Calculated properties

Q: What does optPBE-vdW give for the (11-20) facet of AgAu2PdCa4 (R-3m) (12.6 Å film) (remark: doubtful: it includes the strain energy of another functional's geometry)?
A: The surface energy per unit area is 0.7 J m⁻².

Q: What does HSE06 hybrid DFT give for the (11-20) facet of lanthanum platinum bismuthide (LaPtBi) (P63mc) (4.7 Å film) (remark: doubtful: it includes the strain energy of another functional's geometry)?
A: The surface energy per unit area is 0.8 J m⁻².

Task: estimate the DFT (PBEsol) result for the (110) facet of IrBaCsH6 (F-43m) (5.8 Å film).
Answer: surface energy per unit area 0.2 J m⁻²

Q: What does r2SCAN+SOC give for the (010) surface of ScHf5C6 (C2/m) (9.8 Å film) (remark: doubtful: it includes the strain energy of another functional's geometry)?
A: The surface energy per unit area is 3.7 J m⁻².